substitutional Ti at the W site in a freestanding 2H-WSe2 monolayer under a tensile biaxial strain of 2%
functional: r²SCAN+rVV10
remark: not checked against measurements
formation energy when neutral (from hcp Ti and bcc W): -1.12 eV